DFT results

According to r2SCAN+rVV10, V14Mo14O76Te in P1 has a density of 3.95 g/cm³, an E_compound − E_competing phases of 76 meV per atom and an E_coh per atom of 5.75 eV per atom.
At the r2SCAN level, LiTbP4O12 in C2/c, no. 15 shows an elongation of the equilibrium crystal shape of 1.05, a particle flatness (Wulff model) of 1.12, a weighted surface energy of the Wulff shape of 0.84 J m⁻² and a formation energy of a 5 nm nanoparticle of -2.587 eV per atom.
According to r2SCAN, Mg3Te2I2 in P-3m1, no. 164 has a density of 4.51 g/cm³, an E_compound − E_competing phases of 35 meV per atom and an E_coh per atom of 2.84 eV per atom.
At the r2SCAN+rVV10 level, the (11-1) facet of Cs2SnSe3 in C2/m, no. 12 shows a surface energy γ of 0.19 J m⁻².
At the r2SCAN level, LiV3Cu3 in Cmmm, no. 65 shows a bulk modulus B of 117 GPa.
At the r2SCAN+rVV10 level, the (101) facet of Y2MgPo4 in Pnma, no. 62 shows a surface energy γ of 0.48 J m⁻².
According to r2SCAN, Mo4AuGaN2 in P2/m, no. 10 has an average volume per atom of 13.1 A^3/atom.
At the r2SCAN+rVV10 level, LiBaAgSnS4 in I-4 (face: (0 0 1)) shows a weighted surface energy of the Wulff shape of 0.60 J m⁻², a fraction of the Wulff shape covered by the predominant {hkl} family of 36 %, a particle flatness (Wulff model) of 1, an elongation of the equilibrium crystal shape of 1.12, an ECS sphericity of 0.93 and a formation energy of a 5 nm nanoparticle of -1.080 eV per atom.